We ran HSE06 on r²SCAN geometries on an In atom (bonded to 5 O at 2.07 to 2.29 Å) in amorphous In-Ga-Zn oxide (In:Ga:Zn = 1:3:2) (defect-free, quenched sample 5) (remark: such values missed their lab check, which had only other elements; a learned potential made the glass) and found that its ¹¹⁵In nuclear quadrupole coupling constant (C_Q) is 107 MHz.